- CdO [Pm-3m]: HSE06 density of states within about 0.2 eV of the Fermi level 0.181 states/eV per atom, mean Fermi velocity 1.399 10⁵ m/s